| Compound | Space group | System | Method | Remark | Result |
|---|---|---|---|---|---|
| TaPtS3Se | P3m1, trigonal | - | PBE+D3(BJ) | - | a-axis lattice constant 3.478 Å; lattice constant c 10.97 Å |
| WSiC2 | P3m1, trigonal | (11-20)-oriented surface, film thickness 7.8 Å | PET-OMat-S (machine-learned potential) | - | surface energy σ 1.9 J/m^2 |
| antifluorite Na2S | - | (111)-oriented surface, film thickness 11.3 Å | LAK | - | calculated direct band gap 3.007 eV |
| BaCd2Sb2 | P-3m1, trigonal | (10-11)-oriented surface, film thickness 3.7 Å | PET-OMAD-S (machine-learned potential) | - | surface energy σ 0.4 J/m^2 |
| ZnSiN2 | R3m, rhombohedral | (11-20)-oriented surface, film thickness 4.6 Å | DFT (PBE) | - | average nearest-neighbor distance ⟨dNN⟩ 1.754 Å; vertical distance between the film's topmost and bottommost nuclei 3.661 Å; minimum atomic pair distance r_min 1.645 Å |
| Tc | Fm-3m, cubic | (001)-oriented surface, film thickness 3.9 Å | DFT-LDA | doubtful: it includes the strain energy of another functional's geometry | surface energy σ 3.2 J/m^2 |
| Hf2S3O | P21, monoclinic | (001)-oriented surface, film thickness 19.7 Å | HSE06@PBE | - | E_vac − E_VBM 5.7 eV |
| NiSb2 | Pnnm | (010) surface, 12.5 Å film | DFT (PBEsol) | - | surface energy σ 1.0 J/m^2 |
| Ta2NbC3 | Immm, orthorhombic | (010)-oriented surface, film thickness 8.9 Å | DFT (PBE) | - | electron work function 3.7 eV |
| Sr2TiSnO6 | P4/mbm, tetragonal | (100)-oriented surface, film thickness 11.3 Å | optB88-vdW | - | calculated direct band gap 2.314 eV |
| zircon-type HfSiO4 | - | Zr(Hf) defect, 1 in every 6 substituted | DFT-LDA | - | a-axis lattice constant 6.535 Å; lattice constant c 5.939 Å; average bond length at the dopant site (8 nearest neighbors) 2.171 Å; volumetric strain based on volume per atom 0.147 % |
| β-Si3N4 | P63/m, hexagonal | vanadium atom occupying a silicon lattice site, 1 in every 12 substituted | DFT (PBEsol) | - | a-axis lattice constant 7.678 Å; lattice constant c 2.937 Å; average bond length at the dopant site (4 nearest neighbors) 1.845 Å; volumetric strain based on volume per atom 1.924 % |